According to PBEsol ΔSCF on r²SCAN+rVV10 geometries, a C atom (in C4H10Al; bonded to 3 H and C; 2.7 Å above the adsorbate-free surface's top heavy atom) of the adsorbed product of the step O-H* + AlEt3 → O-AlEt2* + C2H6 on (101) surface of α-cristobalite SiO2 with a single-silanol density of 4.9 nm⁻² (areal coverage of 0.61 per square nanometer) (remark: its lab check passed, but had no case like this; the product may have lower forms) has a binding energy Eb of the carbon 1s level with respect to the vacuum level of the surface without adsorbates (calibrated to one measured line) of 289.93 eV.
At the RPBE//rev-vdW-DF2 level, NH3 adsorbed on N-terminated ε-TaN(10-11) (remark: the same calculation in rev-vdW-DF2 missed its lab check on binding energies) shows a free energy of adsorption with harmonic vibrational contributions at 200 °C and 10 Pa of -0.06 eV, a free energy of adsorption with harmonic vibrational contributions at 300 °C and 10 Pa of 0.17 eV and a free energy of adsorption with harmonic vibrational contributions at 400 °C and 10 Pa of 0.39 eV.
At the r²SCAN level, a Zn atom (bonded to 4 O at 1.90 to 2.04 Å) in amorphous InGaZnO4 (cooled at 270 K/ps) (defect-free, quenched sample 5) (remark: such values missed their lab check; a learned potential made the glass) shows a ⁶⁷Zn quadrupole coupling C_Q (eQV_zz/h) of 17.5 MHz and an electric field gradient asymmetry parameter of 0.38.
According to rev-vdW-DF2, Sn substituting for one Nb atom at a depth of 2.2 Å in Nb(110) has a h_Sn above the clean-surface top atomic plane of -2.27 angstrom, a distance of Sn from the ideal lattice position of 0.02 angstrom, a Sn–Nb nearest-neighbour distance of 2.89 angstrom, an AIM atomic charge q_Sn of -0.63 e and a maximum host-atom displacement Δr_max of 0.12 angstrom.
According to r²SCAN, an O atom (bonded to 1 In and 2 Zn; to 2 In and 2 Zn without the defect; 2.65 Å from the defect) at an O vacancy (charge +2; the missing O was bonded to 3 In and 1 Zn; nearest metals Zn at 1.9 Å, In at 2.3 Å, In at 2.4 Å, In at 2.6 Å and In at 3.4 Å) in amorphous In-Ga-Zn-O (In:Ga:Zn = 3:1:2) (remark: such values missed their lab check; a learned potential made the glass; includes a lasting rearrangement of the glass) has a C_Q(¹⁷O) of -3.44 MHz and an electric field gradient asymmetry parameter of 0.89.
At the r²SCAN level, an O atom (bonded to 1 In, 1 Ga and 2 Zn at 1.92 to 2.18 Å) in amorphous In-Ga-Zn-O (In:Ga:Zn = 5:1:6) (quenched sample no. 3, free of defects) (remark: such values missed their lab check; a learned potential made the glass) shows a C_Q(¹⁷O) of 1.24 MHz and an electric field gradient asymmetry parameter of 0.68.
At the optB88-vdW//rev-vdW-DF2 level, a (211)-oriented surface of tetragonal molybdenum disilicide (MoSi2) in I4/mmm (outer planes as cut: Mo/Si/Si/Mo at depths of 0.0/0.5/0.9/1.4 Å, axes: 3.2 × 3.2 × 7.9 Å) (remark: not checked against measurements) shows a surface energy σ (at mid-range chemical potentials) of 2.9 J/m^2.
According to PBEsol + dilute-defect thermodynamics, a missing La atom (v_La) in tetragonal lanthanum disilicide (LaSi2) in I41/amd (remark: the same calculation in r2SCAN missed its lab check on diffusion in compounds) has an apparent activation energy of defect formation at 300 °C in the perfectly stoichiometric compound of 0.91 eV, an effective formation energy at 300 °C with 0.2 at.% excess La of 2.97 eV and an effective formation energy at 300 °C with 0.2 at.% excess Si of 0.14 eV.